First-principles data

DFT-HSE06 predicts that ScVO2(TeO3)2 (#14) has a computed VBM–CBM gap of 3.8 eV.